Calculated properties

[Boltzmann equation in r2SCAN, with Ga's mass set to 27] GaSiO3 [P-31m], temperature: 600, mass of: Ga, mass: 27.0: wave-like tunneling fraction of the lattice thermal conductivity at 600 K from the Boltzmann transport equation in r2SCAN with the mass of one element altered = 3.31 %, four-phonon contribution to the total scattering rate of heat-carrying phonons at 600 K with one element's mass modified (BTE, r2SCAN) = 4.5 %, phonon mean free path at 50% cumulative lattice thermal conductivity at 600 K (BTE, r2SCAN, one element's mass changed) = 66.6 nm, κ_L along a at 600 K (BTE, r2SCAN, one element's mass modified) = 29.93 W/(m·K), b-axis lattice thermal conductivity at 600 K (BTE, r2SCAN) with the atomic mass of one element changed = 29.93 W/(m·K), lattice thermal conductivity along the c axis at 600 K (BTE, r2SCAN, one element's mass modified) = 13.14 W/(m·K)
[PBEsol] Ti2Mo2C3 [C2/m], (31-1)-oriented surface: γ_surf = 2.17 J m⁻²